Calculated properties

formula & symmetry & case & theory & remark & result \\
\hline
the reaction RhCl(PF3)2* + Si* → Rh(PF3)2* + SiCl* on Rh(211) precovered with 4.5 Si per nm² & - & 1.78 nm² cell & optB88-vdW//rev-vdW-DF2 & the same calculation in rev-vdW-DF2 missed its lab check on clean surfaces' barriers; a bond is so stretched that an adsorbate may be little more than its pieces; it may split as it lands & activation energy relative to the separately adsorbed reactants 0.61 eV \\
pristine Al(111) & - & band of the C-H stretch of CH3 bonded to N (mixed with the antisymmetric C-H stretch of CH3 bonded to N; the higher in wavenumber of 2 such; 2 modes per cell) at the reacting site after the step SiMe3(NMe2) → SiMe3* + NMe2*, cell area 1.1 nm² & rev-vdW-DF2 & such values missed their lab check in r2SCAN+rVV10; the product may have lower forms & intensity-weighted ⟨ν̃_harm⟩ 2873 cm⁻¹ \\
amorphous Ga$_2$O$_3$ & - & O atom (bonded to 3 Ga at 1.83 to 1.92 Å) (the lower in coupling of 2 such), defect-free, melt-quenched sample 5 & r2SCAN with semicore states & such values missed their lab check; a learned potential made the glass & electric quadrupole coupling constant C_Q of the O-17 nucleus 6.22 MHz \\
HfZrO4 & Cmmm & Gd on Zr's site & DFT (r2SCAN) & - & Bader charge of the Gd atom in charge state +1 2.21 e \\
β-Si3N4(0001) with 6.0 F and 6.0 NH per nm² & - & ligand transfer F* + SiCl3(CH3) → Cl* + SiFCl2(CH3), which hands Cl to a top Si atom (originally bonded to 3 N and 1 F), 1.50 nm² cell & r2SCAN+rVV10 & - & Cl-Si distance of the newly formed bond in the product 2.07 Å \\
magnesium oxide & - & O-site N neighboring O-site N, charge +3, spin 1/2, about C2v symmetry, nucleus: N with 1 N at 1.19 Å and 4 Mg at 1.98 to 2.51 Å, part of the defect, 1.19 Å from the atom with the most spin & r2SCAN on HSE06 geometries & - & ¹⁴N quadrupole coupling constant e²qQ/h 5.97 MHz; site spin magnetisation (Voronoi-cell integration) 0.386 electrons \\
zinc oxide & - & O vacancy neighboring O-site S, Q = +1, S = 1/2, point group ~Cs & PBEsol on HSE06 geometries & this charge is never the stable one & sum of O atomic spin populations 0.38 electrons; sum of S atomic spin populations 0.04 electrons; sum of Zn atomic spin populations 0.57 electrons \\
amorphous Ga-Zn oxide (Ga:Zn = 1:5) & - & O atom (bonded to 1 Ga and 2 Zn at 1.84 to 1.93 Å), defect-free, quenched sample 4 & r2SCAN with semicore states & such values missed their lab check; a learned potential made the glass; the sign means little, as η is near 1 & electric quadrupole coupling constant C_Q of the O-17 nucleus 2.45 MHz \\
amorphous Ga-Zn oxide (Ga:Zn = 5:1) & - & O atom (neighbours Ga at 1.82 Å (which has 4 O), Zn at 1.90 Å (4 O), Zn at 1.92 Å (4 O); 2.69 Å from the defect) at an O vacancy holding two H (charge +1; as two H on metals; the missing O was bonded to 2 Ga and 1 Zn; nearest metals Ga at 1.8 Å, Ga at 2.2 Å, Zn at 2.3 Å, Ga at 2.9 Å and Ga at 3.2 Å) & HSE06 on r2SCAN geometries & a learned potential made the glass; the structure isn't a minimum in HSE06; this form is never the stable one in HSE06 & s-channel spin population in the atom's projector augmented-wave sphere 0.003 electrons; p-orbital spin population in the atom's PAW sphere 0.048 electrons \\
gas-phase dissociative ionization e⁻ + Nb(iPr)F$_4$ → NbF$_4$⁺ + iPr + 2 e⁻ & - & - & B2GP-PLYP-D3(BJ)//ωB97X-D3(BJ) & not checked against measurements & minimum energy thermochemically required for the reaction at 0 K 10.34 eV \\
Y-doped wurtzite Al$_{0.67}$Sc$_{0.33}$N with Y on 16.7% of cation sites & - & (0001) film, 0% biaxial strain, Al$_{24}$Sc$_{16}$Y$_8$N$_{48}$ SQS cell, homogeneous polarization switching via the h-BN-like structure & DFT (PBEsol) & not checked against measurements & ferroelectric switching barrier 132.1 meV per formula unit; energy difference between the reversed and initial states at fixed dopant positions -0.1 meV per formula unit \\
bixbyite indium(III) oxide & Ia-3 & O self-interstitial neighboring the H interstitial, total magnetization (μB): 1 for q = 0, 0 for q = -1 & DFT (r2SCAN) & one charge is never the lowest (negative U); from an extrapolated curve; such barriers missed their lab check, and real ones can be far lower & Marcus barrier for electron capture in charge state 0 0.02 eV \\
CuCl(110) surface & - & reaction Cu* + Cl* + THF(g) → Cu vacancy + CuCl(THF)(g) at a top Cu atom (originally bonded to 3 Cl), 1.60 nm² surface cell & RPBE//r2SCAN+rVV10 & not checked against measurements; the whole slab distorted, so it may not be the real surface & overall reaction energy per atom removed 0.45 eV \\
[Hf(C$_2$O$_4$)$_3$(H$_2$O)$_2$]2- (solvent: water) & - & square antiprismatic, singlet, ligand bound by 6 carboxyl O; ligand, in any protonation state: oxalate & B3LYP-D4/C-PCM with no outer waters & - & maximum harmonic vibrational wavenumber 3822 cm⁻¹ \\
a-InGaO (In:Ga = 3:1) & - & O atom (neighbours In at 2.10 Å (which has 4 O), In at 2.17 Å (4 O), In at 2.18 Å (6 O), In at 2.25 Å (7 O); 2.7 Å from the defect) at an O vacancy (charge 0; the missing O was bonded to 4 In; nearest metals In at 1.7 Å, In at 2.2 Å, In at 2.4 Å, In at 2.8 Å and In at 3.3 Å), spectral broadening 1 eV, measured ZnO peak used as the energy calibration standard & LAK with a full core hole on r2SCAN geometries & not checked against measurements; a learned potential made the glass; it may ionize in a larger cell & X-ray absorption cross-section σ at O K-edge peak 1 of 3 0.98 Mb; σ$_{peak}$ (O K-edge, 2nd of 3 peaks) 0.77 Mb; σ$_{peak}$ (O K-edge XAS, peak 3 of 3) 0.62 Mb \\
(01-12) GaF$_3$ with one additional GaF$_3$ unit & - & ligand transfer F* + SiCl4 → Cl* + SiFCl3, which hands Cl to the added Ga atom (originally bonded to 6 F), 2.01 nm² surface cell & r2SCAN+rVV10 & not checked against measurements & E$_{ads}$ before reaction (negative = bound) -0.71 eV; energy of the adsorbed product state with respect to the separated reactants -0.29 eV; net reaction energy including product desorption, relative to the separated reactants, for the lowest-energy surface form found -0.85 eV \\
bilayer of GaSe-type In2SeTe (Se-In-In-Te from the bottom) on GaSe-type In2SeTe (Te-In-In-Se from the bottom) sliding from AbbA BaaB to AbbA CbbC stacking & - & stacking listed bottom to top, anions in uppercase & DFT (LDA) & not checked against measurements; the LDA lacks long-range dispersion & interlayer binding energy (in AbbA CbbC stacking) 12.09 meV/Å² \\
HfO2 & Pca21 & N on O's site next to Si on Hf's site, charge -1, at a 4-fold site of O, C1 symmetry & PBEsol at r2SCAN's lattice & the structure may be metastable in r2SCAN & mean separation of the defect's silicon atom from 3 neighbouring oxygen atoms 1.701 Å; bond length r(N–Si) in the defect centre 1.773 Å \\
diniobium nitride & P-31m & vacancy-mediated migration of Cd, Nb-site substitutional–vacancy pair, vacancy also on the Nb site & optB86b-vdW on r2SCAN geometries & the same calculation in r2SCAN missed its lab check & diffusion activation energy at constant vacancy concentration 2.97 eV \\
ligand exchange between Nb(CH$_3$)$_3$Cl$_2$ and SiH$_3$N(CH$_3$)$_2$ to give Nb(N(CH$_3$)$_2$)(CH$_3$)$_2$Cl$_2$ and SiH$_3$CH$_3$ in the gas phase & - & - & transition-state theory with Eckart tunneling on PBE0-D3(BJ)//ωB97X-D3(BJ) & not checked against measurements & log10 of the high-pressure-limit rate constant (cm³ molecule⁻¹ s⁻¹) at 100 °C -28.8; log10 of the high-pressure-limit rate constant (cm³ molecule⁻¹ s⁻¹) at 200 °C -26.4; log10 of the high-pressure-limit rate constant (cm³ molecule⁻¹ s⁻¹) at 300 °C -24.8; log10 of the high-pressure-limit rate constant (cm³ molecule⁻¹ s⁻¹) at 400 °C -23.6 \\
CHNHC(a) → CHNC(a) + H(a) on CoSi$_2$(110)-Co/Si & - & - & harmonic transition-state theory on r2SCAN+rVV10//rev-vdW-DF2 & the same calculation in rev-vdW-DF2 missed its lab check on barriers & 200 °C forward rate constant, log10(k/s⁻¹) 7.7; 300 °C forward rate constant, log10(k/s⁻¹) 8.7; 400 °C forward rate constant, log10(k/s⁻¹) 9.4; 300 °C reverse rate constant per site at unit coverages, log10(k/s⁻¹) 7.9 \\
θ-Al2O3 & C2/m & Mn migration by the interstitial mechanism, path: the lowest for long-range travel along one line, charge +2 & DFT (PBEsol) & not checked against measurements & migration barrier 0.90 eV; ΔV$_m$ (> 0 if the migration barrier rises under compression) 1.4 Å³ \\
NH(CH3)2 adsorbed on clean Ag(111) & - & coverage 0.87 × 10¹⁴ cm⁻², molecular state & r2SCAN+rVV10 & this method missed its lab check & adsorption energy E$_{ads}$ (negative = exothermic) -0.85 eV \\
Zn$_2$SnO$_4$ (P$_{4122}$) with Sb/(Sb+Sn) = 6.25% (7.7×10²⁰ cm⁻³) & - & periodic dopants in the neutral charge state, lattice vectors of the r2SCAN-relaxed undoped host & DFT (r2SCAN) & not checked against measurements & shift of the Fermi level relative to the conduction band edge due to spin-orbit coupling (rigid-band undoped host, same electron count) 0.000 eV \\